Computed values

| crystal | space group | functional | K0 [GPa] |
|---|---|---|---|
| GeLaSi | #191 | GGA-PBEsol | 74 |
| BiClSr2 | #166 | BEEF-vdW | 20 |
| B2La2NiPtRh4 | #139 | SevenNet-l3i5 (machine-learned potential) | 162 |
| Ga5LaRh | #123 | GGA-PBEsol | 90 |
| Mo4IrRh3 | I4/mmm | GGA-PBEsol | 309 |
| GaPt2SbZr2 | #122 | PET-OMat-S (machine-learned potential) | 136 |
| AlF6NaRb2 | #164 | SevenNet-l3i5 (machine-learned potential) | 15 |
| BeHg4SeTe4 | #160 | PET-OMAD-S (machine-learned potential) | 45 |
| AlMo2Ti | #40 | PET-MAD-S 1.6 (machine-learned potential) | 176 |
| Lu2Y2GaN5 | R-3m | SevenNet-l3i5 (machine-learned potential) | 182 |
| Al3Ga2NiSc3 | #189 | PET-OMat-S (machine-learned potential) | 93 |
| Au2InNi | #139 | GGA-PBEsol | 154 |